Computed values

Q: What does DFT (r2SCAN) give for a Zn atom (bonded to 4 O; 3.88 Å from the defect) at interstitial H (charge -1; as H on metal; nearest metals Zn at 1.7 Å, In at 1.9 Å, Zn at 2.6 Å, Zn at 3.4 Å and Ga at 3.4 Å) in amorphous InGaZnO4 (remark: such values missed their lab check; a learned potential made the glass; usually not the lowest form at this charge)?
A: The C_Q (e²qQ/h) of ⁶⁷Zn is -9.5 MHz and the quadrupole asymmetry parameter η is 0.67.

Q: What does r²SCAN + spin-orbit coupling give for cubic Ni3CdN (Pm-3m, No. 221) (DFT-r2SCAN optimised crystal structure)?
A: The ⟨vF⟩ is 3.43 ×10⁵ m/s.

Q: What does HSE06 (relaxed in HSE06) + transition-state theory with r²SCAN prefactors give for H_i defect in amorphous In-Ga-Zn oxide, cation ratio In:Ga:Zn = 1:3:6 (independent structural model 4 with 154 atoms) (remark: a learned potential made the glass; the activation energy is too high, to judge by measurements)?
A: The Arrhenius activation energy of the defect diffusivity (q = +1, 100–400 °C) is 1.00 eV and the log10 of the diffusion prefactor in cm²/s (charge +1, 100 to 400 °C) is -1.4.

Task: estimate the r²SCAN+rVV10 result for the reaction MoF6 → MoF5* + F* (dissociative adsorption) on bare m-HfO2(-111) (1.31 nm² surface cell) (remark: this method missed its lab check on barriers; a further reaction gives a lower product; a higher saddle may lie on the way; a lower path may exist; the saddle covers only a later part of the step).
Answer: Ea,rev 0.04 eV

Task: estimate the r²SCAN on HSE06 geometries result for the In_Si-Sn_Si associate in diamond cubic Si (charge 0, spin 1/2, about C3v symmetry, nucleus: In with 3 Si at 2.51 Å and 1 Sn at 2.80 Å, part of the defect, 2.8 Å from the atom with the most spin) (remark: the isotropic part lacks core polarization; in a test radical the isotropic part was over 25% off the all-electron value).
Answer: ¹¹⁵In isotropic hyperfine constant -87.5 MHz and axial hyperfine parameter b for indium-115 (with A∥ = a + 2b) 72.2 MHz

Task: estimate the r²SCAN+rVV10 result for non-polar orthorhombic (Pbcn) Hf0.5Zr0.5O2 with Al on 12.5% of the cation sites and Ta on 12.5% of the cation sites (stress-free, one quasi-random Hf12Zr12Al4Ta4O64 cell) (remark: not checked against measurements).
Answer: shortest lattice parameter of the pseudocubic cell 4.865 angstrom, intermediate pseudocubic lattice constant 5.119 angstrom and longest cell edge in the pseudocubic setting 5.622 angstrom

Task: estimate the hybrid DFT (HSE06) result for the B_Si-P_Si associate in alpha-quartz SiO2 (charge +1, spin 1/2, about C1 symmetry, nucleus: O with 2 Si at 1.61 to 1.62 Å, 4.47 Å from the atom with the most spin).
Answer: local p-channel spin population (PAW-sphere projection) 0.019 electrons

Q: What does DFT (r2SCAN) give for O-site N with added H close to the a-Al2O3/a-InGaZnO4 interface (depth in a-InGaZnO4 = 2.5 Å, relative to interface 1) (remark: one site in one model; a metastable level in HSE06; the glass itself may hold the carrier; the passivant doesn't stay bonded at the defect; includes a wider rearrangement of the stack; its depth differs with its charge; the same calculation in HSE06 missed its lab check)?
A: The defect level (+4/+3) above EV of a-InGaZnO4 is 1.14 eV.

Task: estimate the PBEsol (partly with r²SCAN force constants) + T-matrix and Boltzmann transport result for the Fe_In defect in zinc-blende InP (F-43m, No. 216) (charge q = 0, 2S = 5, n_def = 1×10²⁰ cm⁻³) (remark: the same calculation in r2SCAN missed its lab check; leaves out scattering by the defect's spin or reorientation).
Answer: avg. phonon-defect scattering rate (ΔIFC only, f = 0.5 THz) 0.022 ns⁻¹, avg. phonon-defect scattering rate (ΔIFC only, f = 1 THz) 0.68 ns⁻¹, avg. phonon-defect scattering rate (ΔIFC only, f = 1.5 THz) 6.9 ns⁻¹, avg. phonon-defect scattering rate (ΔIFC only, f = 2 THz) 42 ns⁻¹ and avg. phonon-defect scattering rate (ΔIFC only, f = 3 THz) 5.1 ns⁻¹

Task: estimate the r²SCAN+rVV10 result for a freestanding ZrO2 membrane with (110) faces and 8 cation layers, derived from the monoclinic P21/c polymorph (F substituted for O at 2 F per O, 2 O replaced per 39 Å² on each face) (remark: not checked against measurements; the k-mesh can miss a band edge).
Answer: ionization energy averaged over both surfaces 9.70 eV, χ (mean of both faces) 5.33 eV and computed band-gap energy (counting any surface states) 4.37 eV

Task: estimate the PBEsol ΔSCF on r²SCAN+rVV10 geometries result for a surface Ni atom (bonded to 4 Si, and to N of the adsorbate; 0.4 Å above the adsorbate-free surface's top heavy atom) beside reacted N2O (split into N2 (on Ni) and O (on Si)) on bare Pnma-NiSi(010) (shortest cell edge along b) (adsorbate coverage of 0.89 per nm²) (remark: its lab check passed, but had no case like this; the thin slab distorts; the surface is metastable, as it has a lower form; its calibration, in a metal, may not carry over; other products may be lower).
Answer: EB(Ni 2p3/2) (EF = 0, calibrated to one experimental line) 853.08 eV

Task: estimate the PBE0-D3(BJ)//ωB97X-D3(BJ) result for Cl atom loss from gaseous YOCl to form YO (remark: not checked against measurements).
Answer: bond dissociation energy (BDE) at 0 K 4.65 eV

Q: What does r²SCAN + Boltzmann transport with a constant relaxation time give for tetragonal Zr3Cu4Si6 (I4/mmm, No. 139) (DFT-r2SCAN optimised crystal structure) (remark: this method missed its lab check on Hall coefficients for a constant mean free path; so anisotropic that a polycrystal's value can lie far from the mean)?
A: The normal Hall coefficient at 295 K (low field along a, negative for n-type conduction) is 6.22 ×10⁻¹⁰ m³/C, the ordinary Hall resistivity per unit field ρH/B at 295 K for weak B along c (negative for electron-like conduction) is 1.99 ×10⁻¹⁰ m³/C and the ordinary Hall coefficient R0 in the weak-field limit at 295 K, averaged over directions (negative for electron-like carriers) is 4.81 ×10⁻¹⁰ m³/C.

Q: What does HSE06 ΔSCF on r²SCAN+rVV10 geometries give for a surface Al atom (bonded to 3 N and F; 1.8 Å below the adsorbate-free surface's top heavy atom) beside reacted AlMe2Cl (split into C2H6Al (on Al and F) and Cl (on Al)) on F/AlN(0001) at θ = 0.75 F per surface Al (adsorbate coverage of 1.00 per nm²) (remark: its lab check passed, but had no case like this; the slab has an unscreened polarization field; the slab's own field lowers the top's lines by roughly 0.55 eV against the substrate's; its calibration, in a metal, may not carry over; other products may be lower)?
A: The Al 2p3/2 XPS peak position on a binding-energy scale zeroed at the adsorbate-free surface's vacuum level and calibrated with one measured line is 81.00 eV.

Task: estimate the transition-state theory on r²SCAN+rVV10 result for the reaction N-Si(SiCl3)Cl2* + NH3 → N-Si(SiCl3)Cl(NH2)* + HCl (co-reactant's ligand exchange; following N-H* + Si2Cl6 → N-Si(SiCl3)Cl2* + HCl; the grafted Si is bonded to one NH of the surface; SiCl3 = trichlorosilyl) on β-Si3N4(0001) bearing 6.0 NH2 groups and 6.0 NH groups per nm² (1.50 nm² surface cell) (remark: this method missed its lab check on barriers; the products lie above the transition state; the saddle may be that of another motion).
Answer: lg(r/s⁻¹) per free surface site, gas → TS, 1 Torr, 100 °C 0.3, lg(r/s⁻¹) per free surface site, gas → TS, 1 Torr, 200 °C 0.8, lg(r/s⁻¹) per free surface site, gas → TS, 1 Torr, 300 °C 1.2, lg(r/s⁻¹) per free surface site, gas → TS, 1 Torr, 400 °C 1.4, log10 k (s⁻¹) for barrier crossing from the adsorbed state, 100 °C 5.4 and log10 k (s⁻¹) for barrier crossing from the adsorbed state, 200 °C 7.3

Q: What does DFT (r2SCAN) give for a Ga atom (bonded to 5 O; 3.80 Å from the defect) at an O vacancy holding one H (charge -1; as H on metal; the missing O was bonded to 3 Ga; nearest metals Ga at 1.5 Å, Ga at 1.7 Å, Ga at 2.2 Å, Ga at 2.9 Å and Ga at 3.4 Å) in Ga2O3 with an amorphous structure (remark: such values missed their lab check; a learned potential made the glass; metals trap two of the electrons, and in HSE06 such forms are almost never as stable as charge +1; includes a lasting rearrangement of the glass)?
A: The NQCC C_Q for Ga-71 is 17.0 MHz and the quadrupole asymmetry parameter η is 0.57.

Task: estimate the DLPNO-CCSD(T)/CBS//B3LYP-D4 plus ωB97M-V/SMD solvation result for the aqueous reaction HF + C3H12O2Si3 (SMILES O[Si]1(O)C[SiH2]C[SiH2]C1) → SiF(OH)2(CH2SiH2CH2SiH2CH3) (undissociated molecules at 1 mol/L in pure water, no explicit solvent) (remark: checked against only a few measurements; the continuum hydrates HF too weakly).
Answer: ΔG_rxn at 25 °C -107.8 kJ/mol

Task: estimate the r²SCAN ΔSCF on r²SCAN+rVV10 geometries result for a C atom (in C3H7Si; bonded to 3 H and C) of reacted Si(nPr)Cl3 (split into C3H7Si (on W) and 3 × Cl (on W)) on bare W(110) (coverage 0.88 per nm²) (remark: not checked against measurements; other products may be lower).
Answer: initial-state part of the C 1s shift (relative to C bonded to 3 H and C in gaseous Si(nPr)Cl3, after adding the adsorbate-free surface's work function) 0.32 eV

Task: estimate the DFT (PBEsol) result for amorphous Co80Si20 (melt-quenched, begun with parallel moments) (remark: a learned potential made the glass).
Answer: minimum Si–Si nearest-neighbour separation 2.42 angstrom, closest Si···Co contact 2.15 angstrom and minimum Co–Co nearest-neighbour separation 2.18 angstrom

Task: estimate the B3LYP-D4/C-PCM with no outer waters result for the [Cd(CH2N5)(H2O)5]⁺ cation in water (distorted octahedral, singlet, ligand bound by 1 ring N; ligand, in any protonation state: 5-aminotetrazolate).
Answer: length of the bond between Cd and the ring N of the ligand 2.246 angstrom, shortest Cd–O(aqua) bond length 2.317 angstrom and longest Cd–water bond distance 2.419 angstrom

Task: estimate the DFT (PBEsol) result for La on Hf's site in a stack of orthorhombic Hf0.5Zr0.5O2 between W(001) electrodes (2.4 Å from the electrode's outer plane at interface 1, at a site bonded to 6 O, 7.5×10¹³ per cm²) (remark: one site in one model; includes another atom's leaving its site).
Answer: number of electrons transferred from the defect to the electrode (Bader) -0.07 and QTAIM atomic charge of La 1.83 e

Q: What does RPBE ΔSCF on r²SCAN+rVV10 geometries give for a Cl atom (bonded to 2 Ti of the surface) of reacted HCl (split into Cl (on Ti) and H (on Si and Ti)) on bare C54-TiSi2(001) (coverage 0.64 per nm²) (remark: not checked against measurements; the thin slab distorts; the surface is metastable, as it has a lower form; includes a rearrangement of the slab; other products may be lower)?
A: The Cl 2p3/2 BE shift (after adding the work function of the surface without adsorbates, reference: Cl attached to H in HCl vapor) is -4.97 eV.

Q: What does LC-ωPBE-D3(BJ)/SMD//B3LYP-D4 with no outer waters give for the aqueous conversion of [Fe(NH3)2(H2O)4]²⁺ (octahedral, quintet) to [Fe(NH3)2(H2O)3]²⁺ (trigonal bipyramidal, quintet) (any H2O consumed or released counted as liquid water) (remark: not checked against measurements)?
A: The standard Gibbs free energy change at 25 °C is 2.1 kJ/mol.

Task: estimate the r²SCAN-D4/SMD//B3LYP-D4 result for the aqueous cleavage of the Si-As bond of SiH2(OH)-AsH2 (a cluster model of arsenic-doped silicon) by water (pure water, 3 explicit water molecules added, direct reaction, no adduct formed) (remark: this method missed its lab check; the change with temperature is unreliable).
Answer: per-bond log10 TST rate (rate in s⁻¹) in water alone at T = 80 °C 1.1 and per-bond log10 TST rate (rate in s⁻¹) in water alone at T = 160 °C 2.0

Q: What does rev-vdW-DF2 give for CH3NHCH2 adsorbed on Ru(10-11)?
A: The nearest-neighbour C_ads–Ru_surf distance is 2.17 angstrom, the nearest-neighbour H_ads–Ru_surf distance is 2.01 angstrom, the nearest-neighbour N_ads–Ru_surf distance is 2.14 angstrom, the maximum C–H bond distance in the adsorbate is 1.15 angstrom, the intra-adsorbate C–N bond length is 1.48 angstrom and the intra-adsorbate N–H bond length is 1.03 angstrom.

Task: estimate the r²SCAN+rVV10 result for wurtzite Zn0.917Mg0.083O, 180° domain wall, (21-30) wall plane (IDB*-type boundary kinked every 2½ cells, advancing by displacement of its kinks, a single 216-site random arrangement).
Answer: a (single domain) 3.229 angstrom and single-domain lattice constant c 5.188 angstrom

Q: What does DFT (r2SCAN) give for Al (Fm-3m) (in tension along [221], other stresses relaxed)?
A: The true stress at 15% tensile strain is 7.15 GPa.

Task: estimate the rev-vdW-DF2//r²SCAN+rVV10 result for the reaction Al(CO)* + CO(g) → Al(CO)2* at a top Al atom (originally bonded to 2 O and 2 F) on a-Al2O3 with 7.2 F/nm² (1.11 nm² surface cell) (remark: not checked against measurements; a state may be metastable; one patch of a glass that a learned potential made; the surface is metastable, as it has a lower form).
Answer: reaction energy of the ligand's uptake 0.56 eV

Task: estimate the r²SCAN+rVV10 result for zinc blende GaN with Mg on 4.17% of the cation sites and Nb on 2.08% of the cation sites (stress-free, one quasi-random Ga45Mg2NbN48 cell).
Answer: effective coordination number (ECN) of N 4.0 and average length of bonds to N 1.949 angstrom

Task: estimate the HSE06 on r²SCAN geometries result for a Ga atom (neighbours O at 1.84, 1.87 and 1.93 Å; H at 1.55 Å; nearest metal Zn at 3.15 Å; 1.55 Å from the defect) at an O vacancy holding one H (charge -1; as H on metal; the missing O was bonded to 2 Ga and 2 Zn; nearest metals Ga at 1.8 Å, Zn at 2.6 Å, Zn at 2.8 Å, Zn at 3.3 Å and Zn at 3.4 Å) in amorphous Ga-Zn-O with Ga:Zn = 1:2 (remark: such values missed their lab check; a learned potential made the glass; metals trap two of the electrons, and in HSE06 such forms are almost never as stable as charge +1; includes a lasting rearrangement of the glass).
Answer: NQCC C_Q for Ga-71 -28.8 MHz and quadrupole asymmetry parameter η 0.43

Q: What does optB86b-vdW give for a 5-layer stack of H-MoTe2 in AbA CaC AbA CaC AbA stacking (sites lettered from the bottom, anions in capitals) (remark: not checked against measurements)?
A: The VBM energy with the top-side vacuum level set to zero is -4.988 eV and the vacuum-aligned CBM (top-side vacuum reference) is -4.143 eV.

Q: What does r²SCAN+rVV10 give for the reaction HBr(g) → Br(surface) + 1/2 H2(g) on bare Cu(110) following bromine adsorption, 1.4 × 10¹⁴ cm⁻² Br added (0.72 nm² surface cell) (remark: this method missed its lab check)?
A: The cumulative average reaction energy up to this coverage, starting from zero is -1.83 eV.